Simulation summary

The point defect Cd(Pd) (site 1 of 2) in orthorhombic Au3Pd4Y in Pmma (substitution level 1/16) was studied in optPBE-vdW, where its N(E) within ~0.4 eV of EF equals 0.335 states/eV per atom.

The point defect N(Si) (site 3 of 3) in tetragonal TiFe4Si3 in P4/mmm (substitution level 1/12) was studied in PBEsol, where its N(E) within ~0.4 eV of EF equals 0.380 states/eV per atom.

Within r2SCAN, CuFe2S3 in Pnma (remark: doubtful: the run may have ended in a false, metastable or unconverged electronic or spin state) is found to have a N(E) within ~0.4 eV of EF of 0.700 states/eV per atom.

The neutral point defect V(Ti) (site 2 of 7) in triclinic Co2Ti13 in P-1 (calculated in a cell of 30 atoms) was studied in HSE06, where its N(E) within ~0.4 eV of EF equals 0.784 states/eV per atom.

tetragonal InCa4Sb in P4/mmm was studied in TM, where its N(E) within ~0.4 eV of EF equals 0.428 states/eV per atom.

The point defect Re(Zr) in rock-salt ZrN (substitution level 1/16) was studied in r2SCAN+rVV10, where its N(E) within ~0.4 eV of EF equals 0.334 states/eV per atom.

The neutral point defect V(Si) (site 4 of 8) in monoclinic NbTiHf2Si8 in Pm (calculated in a cell of 24 atoms) was studied in OFR2, where its N(E) within ~0.4 eV of EF equals 0.305 states/eV per atom.

The point defect P(Se) (site 1 of 3) in triclinic ordered NbMoS2.5Se1.5 in P1 (substitution level 1/6) was studied in HSE06+D3(BJ) (remark: doubtful: the cells may differ in a second way, such as a distortion that only some of them made, so their differences needn't come from the stated change), where its N(E) within ~0.4 eV of EF equals 0.292 states/eV per atom.